Calculated properties

Within HSE06, CaAsO<sub>3</sub> in #148 is found to have a theoretical band gap of 2.23 eV.
Zn<sub>3</sub>PbSSe<sub>3</sub> in #25 (+1% uniaxial strain along [010]) was studied in TASK, where its theoretical band gap equals 1.87 eV.
Within MACE-MPA-0 (machine-learned potential), W<sub>5</sub>Ta<sub>2</sub>Cu in #6 is found to have a lowest q = 0 optical phonon frequency ν<sub>opt</sub> (minus sign if imaginary) of 80.44 cm⁻¹.
HfSrN<sub>2</sub>O<sub>8</sub> in #147 was studied in r²SCAN (remark: doubtful), where its average electron effective mass equals 3.32 m_0.
Ir2CoPt in P4mm (spins 90° spiral) was studied in r²SCAN, where its DOS near E<sub>F</sub> (about ±0.4 eV) equals 1.030 states/eV per atom and its max. atomic spin moment m<sub>s</sub> equals 1.945 Bohr magnetons.
SbAl<sub>4</sub>PAs<sub>4</sub> in #160 was studied in GGA-PBEsol (remark: without LO-TO splitting), where its highest Γ-point phonon frequency equals 407 cm⁻¹.
SnSr<sub>3</sub>S in #221 was studied in GGA-PBEsol, where its volume equals 34.7 Å³ per atom.
Cu<sub>2</sub>BeF<sub>4</sub> in #121 was studied in HSE06, where its theoretical E<sub>g</sub>^dir equals 2.171 eV and its median optical transition energy E<sub>med</sub> equals 10.53 eV.